hydrogen interstitial (H_i) in amorphous In-Ga oxide with In:Ga = 1:5, 180-atom sample no. 6, Fermi level at the conduction band minimum, against ½H2
functional: hybrid DFT (HSE06)
remark: a learned potential made the glass; not checked against measurements
minimum formation energy among the sites for charge +1: -0.76 eV
energy of formation at the most favourable site (charge -1, only the hydride included at -1): 0.62 eV

reaction Mo(N(CH3)2)2(NH)* → Mo(N(CH3)2)2N* + H* on Mo/N-terminated β-Mo2N(001)
functional: harmonic transition-state theory on optB88-vdW//rev-vdW-DF2
remark: the same calculation in rev-vdW-DF2 missed its lab check on barriers
log10(k1/s⁻¹), forward step, T = 200 °C: 7.6
log10(k1/s⁻¹), forward step, T = 300 °C: 8.6
log10(k1/s⁻¹), forward step, T = 400 °C: 9.4
300 °C reverse rate constant per site at unit coverages, log10(k/s⁻¹): 3.1

single gas-phase pair of neutral Fe and Mo atoms, lowest electronic state found, relative to the separate atoms
functional: scalar-relativistic ωB97M-V
remark: not checked against measurements
interaction energy ΔE_int at 2 Å: 0.117 eV

gas-phase ion-pair dissociation e⁻ + CuF2 → CuF⁺ + F⁻ + e⁻
functional: ωB97M-V//ωB97X-D3(BJ)
remark: not checked against measurements
thermochemical threshold Eth(0 K): 10.77 eV

a-Ga2O3, O atom (bonded to 3 Ga at 1.86 to 1.91 Å) (the lower in coupling of 2 such), defect-free, quenched sample 2
functional: DFT (r2SCAN)
remark: such values missed their lab check; a learned potential made the glass
oxygen-17 quadrupolar coupling C_Q: 3.98 MHz
η (EFG): 0.45

clean (110) surface of molybdenum, Ru atom (in C8H10O2Ru; bonded to 6 C, and to 2 Mo of the surface) of reacted tricarbonyl(2,3-dimethylbutadiene)ruthenium (split into C8H10O2Ru (on Mo) and CO (on Mo)), coverage 0.89 per nm²
functional: r2SCAN+rVV10
remark: other products may be lower
shortest Ru–C bond: 2.06 Å
d_max(Ru–C): 2.25 Å
d_min(Ru_ads–Mo_surf): 2.53 Å
d_max(Ru–Mo) to the surface: 2.75 Å
z coordinate relative to the highest non-hydrogen atom of the slab without adsorbate: 2.1 Å

CH3NH2* decomposition to CH3* and NH2* over the N-terminated (10-11) facet of epsilon-TaN
functional: rev-vdW-DF2
remark: not checked against measurements
reaction energy relative to isolated adsorbed species, without coadsorbate interactions: -1.40 eV

LuAu3Al7 (R-3c), r2SCAN structure
functional: r2SCAN + Boltzmann transport with a constant mean free path
remark: this method missed its lab check; so anisotropic that a polycrystal's value can lie far from the mean
ordinary low-field Hall coefficient RH for B ∥ a at 295 K (negative for electrons): 11.3 ×10⁻¹⁰ m³/C
ordinary Hall resistivity per unit field ρH/B at 295 K for weak B along c (negative for electron-like conduction): 5.15 ×10⁻¹⁰ m³/C
ordinary ⟨RH⟩ (295 K, B → 0, orientation average): 9.26 ×10⁻¹⁰ m³/C

gaseous Ni(EtCp)2
functional: ωB97M-V//ωB97X-D3(BJ)
ground-state spin degeneracy 2S+1: 3

wurtzite AlN with In on 4.17% of the cation sites and Gd on 4.17% of the cation sites, stress-free, one quasi-random Al44In2Gd2N48 cell
functional: DFT-PBEsol
remark: not checked against measurements
cell length a: 3.161 Å
c-axis lattice parameter: 5.045 Å

gas-phase reaction Rh(acac)3 + H2O → Rh(OH)(acac)2 + Hacac, acac: acetylacetonato
functional: transition-state theory on ωB97M(2)//PBE0-D3(BJ)
remark: not checked against measurements; the saddle lies below the separated products; a lower saddle may have been missed; the barrier from the reactants' complex may be much higher
base-10 logarithm of the per-molecule reaction rate in s⁻¹ at 200 °C and p(co-reactant) = 100 Pa: -9.1
base-10 logarithm of the per-molecule reaction rate in s⁻¹ at 300 °C and p(co-reactant) = 100 Pa: -6.9
base-10 logarithm of the per-molecule reaction rate in s⁻¹ at 400 °C and p(co-reactant) = 100 Pa: -5.4

gas-phase ion-pair formation e⁻ + InMe2(OSiH3) → InMe(OSiH3)⁺ + CH3⁻ + e⁻
functional: B2GP-PLYP-D3(BJ)//ωB97X-D3(BJ)
remark: not checked against measurements
thermochemical threshold Eth(0 K): 9.32 eV

GaEt3 adsorbed on fluorinated wurtzite ZnO(10-10), with 11.9 F per nm², coverage 0.75 per nm², intact
functional: r2SCAN+rVV10
remark: not checked against measurements; partly dissociated, with a bond stretched by over 18%; the surface is metastable, as it has a lower form; at best metastable, as a reacted form is lower in r2SCAN+rVV10; a bond of the surface opens
E_slab+ads − E_slab − E_ads,free: -1.33 eV

the gas-phase dissociative ionization e⁻ + AsH2Br → AsHBr + H⁺ + 2 e⁻
functional: PBE0-D3(BJ)//ωB97X-D3(BJ)
remark: not checked against measurements
thermochemical threshold Eth(0 K): 16.47 eV

hydrogen interstitial (H_i) in amorphous In-Ga oxide with In:Ga = 3:1, 180-atom sample no. 2, Fermi level at the conduction band minimum, against ½H2
functional: HSE06 (relaxed in HSE06)
remark: a learned potential made the glass; the activation energy is too high, to judge by measurements
formation energy of the most stable site plus percolation barrier for migration, charge +1: -0.09 eV

a-In–Ga–Zn–O with cation ratio In:Ga:Zn = 2:1:2, In atom (bonded to 5 O; 3.08 Å from the defect) at interstitial H (charge +1; as a hydroxyl; nearest metals In at 2.5 Å, Zn at 2.7 Å, In at 2.8 Å, Ga at 2.9 Å and In at 3.1 Å)
functional: HSE06 on r2SCAN geometries
remark: such values missed their lab check, which had only other elements; a learned potential made the glass
¹¹⁵In nuclear quadrupole coupling constant (C_Q): 182 MHz

gaseous MoOF4, name: tetrafluorooxomolybdenum
functional: binary-encounter-Bethe (BEB) theory on Hartree-Fock orbitals with an ωB97M-V threshold
remark: not checked against measurements; Hartree-Fock's electronic state may differ from DFT's
total electron-impact ionization cross section Q_ion(200 eV): 7.55 Å²
total electron-impact ionization cross section Q_ion(500 eV): 5.11 Å²
total electron-impact ionization cross section Q_ion(1000 eV): 3.28 Å²

Cu interstitial in a-SiOCN with 11% H, charge +2, Fermi level at mid-gap, mean over cells' lowest sites
functional: HSE06 on r2SCAN geometries
remark: not checked against measurements; the glass is a bond-switching model
E_sol (ref. free Cu atom): 1.19 eV

amorphous TiO2 surface bearing 4.1 OH groups per nm², reaction O-[C3H9Si]* + MoCl5 → O-MoCl4* + [C3H9Si]Cl at a full inhibitor layer of (dimethylamino)trimethylsilane (bound by SiMe3(NMe2) + H* → SiC3H9* + C2H7N; 3.4 per nm²), 1.46 nm² cell
functional: optB88-vdW//r2SCAN+rVV10
remark: not checked against measurements; a surface atom is drawn up, over an unknown barrier; an unconfirmed saddle; one patch of a glass that a learned potential made; other bonds change too
transition-state energy referenced to the reactants at infinite separation: 0.24 eV
Ea from the adsorbed state: 0.95 eV

4H-silicon carbide (P63mc), silicon-site indium (InSi), on the hexagonal site of Si, net spin 1 μB at charge 0 and 0 μB at charge -1
functional: HISS
remark: from an extrapolated curve; such barriers missed their lab check, and real ones can be far lower
classical barrier for hole capture at charge state -1 (configuration-coordinate diagram): 0.05 eV

low-density amorphous structure of InGaZnO4 at 5.53 grams per cubic centimetre, Zn atom (bonded to 4 O at 1.92 to 2.07 Å), defect-free, quenched sample 7
functional: DFT (r2SCAN)
remark: such values missed their lab check; a learned potential made the glass
electric quadrupole interaction constant C_Q(⁶⁷Zn): 20.6 MHz
η (EFG): 0.81

the gas-phase dissociation Ga(OMe)2⁺ → Ga(OMe) + OCH3⁺ (rearranged)
functional: ωB97M-V//ωB97X-D3(BJ)
remark: not checked against measurements
dissociation energy at 0 K: 1.17 eV

AlEt3 adsorbed on bare monoclinic HfO2(-111), coverage 0.76 per nm², intact
functional: HSE06-D3//r2SCAN+rVV10
remark: not checked against measurements; counts from the monomer, though the vapour can be largely dimers
E_slab+ads − E_slab − E_ads,free: -2.86 eV

theta-copper dialuminide (I4/mcm), copper-site cobalt (CoCu)
functional: DFT (r2SCAN)
remark: not checked against measurements
V_rel: -3.6 Å3
strain derivative of the formation energy under tensile biaxial strain in the (001) plane: 14 meV/%
slope of defect formation energy vs. axial tensile strain, uniaxial stress in the [100] direction: 5 meV/%

elementary step W(CH3)Cl4* + H* → WCl4* + CH4* on W(110)
functional: r2SCAN+rVV10//rev-vdW-DF2
remark: this method puts whole depositions too far uphill
reaction energy relative to isolated adsorbed species, without coadsorbate interactions: 0.41 eV

the gas-phase dissociation TaEtCl4 → TaEtCl3 + Cl
functional: r2SCAN-D4//ωB97X-D3(BJ)
remark: not checked against measurements
BDE at 0 K: 3.98 eV

Cu monomer on Ta(110) with a quarter of the first-layer atoms replaced by Ru
functional: DFT-PBEsol
remark: not checked against measurements; the added element's arrangement is assumed
lowest hopping diffusion barrier: 0.507 eV

gaseous Ru(acac)2, name: bis(acetylacetonato)ruthenium
functional: B2GP-PLYP-D3(BJ)//ωB97X-D3(BJ)
remark: not checked against measurements; spin-contaminated
vertical EA: 1.21 eV

one Pd atom on free-standing pristine monolayer 1H-WSe2, at 4% biaxial tension, where it lands
functional: r2SCAN+rVV10
electrons lost by Pd according to Bader charge analysis: 0.04 e
Hirshfeld magnetic moment of Pd: 0.00 Bohr magnetons
total spin magnetic moment: 0 Bohr magnetons
minimum Pd–Se distance: 2.44 Å
minimum Pd–W distance: 2.78 Å

polar o-Hf0.5Zr0.5O2 with 6.25% of the cations replaced by Sc and 1.56% of the O sites left vacant as compensation, (111) film at +3% biaxial strain, one quasi-random Hf15Zr15Sc2O63 cell, uniform polarization reversal through the tetragonal structure
functional: r2SCAN+rVV10
anion switching displacement relative to the cations (mean): 0.450 Å
path-averaged dynamical charge of the anion: -1.94 e

the gas-phase dissociative ionization e⁻ + Mg(vinyl)Cl → MgCl⁺ + C2H3 + 2 e⁻
functional: PBE0-D3(BJ)//ωB97X-D3(BJ)
remark: not checked against measurements
thermochemical threshold Eth(0 K): 10.69 eV

gas-phase reaction Rh(hfac)(chd) + H2 → RhH(chd) + Hhfac, chd: 1,3-cyclohexadiene, hfac: hexafluoroacetylacetonato
functional: transition-state theory on ωB97M-V//PBE0-D3(BJ)
remark: not checked against measurements; the saddle lies below the separated products; oxidative addition wasn't searched
base-10 logarithm of the per-molecule reaction rate in s⁻¹ at 200 °C and p(co-reactant) = 100 Pa: -10.3
base-10 logarithm of the per-molecule reaction rate in s⁻¹ at 300 °C and p(co-reactant) = 100 Pa: -6.6
base-10 logarithm of the per-molecule reaction rate in s⁻¹ at 400 °C and p(co-reactant) = 100 Pa: -4.0